{"formula": "K7NaS4", "sg": "P-43m, no. 215", "xc": "r2SCAN+D4", "remark": "doubtful: it includes the strain energy of another functional's geometry", "energy of mixing from Na2S and K2S in the Fm-3m structure [meV/atom]": 22.24}